DFT results

According to r²SCAN+rVV10, a neutral Se vacancy (site 3 of 4) in Pb5Sn2Se7 (Immm) (28-atom simulation cell) has a theoretical energy gap between occupied and unoccupied states of 0.030 eV.
At the HSEsol level, a neutral Sn-on-Ga antisite defect in Au3InGaSn (P2_1/m) (24-atom simulation cell) shows a density of electronic states g(E) within roughly 0.4 eV on either side of the Fermi level of 0.297 states/eV per atom.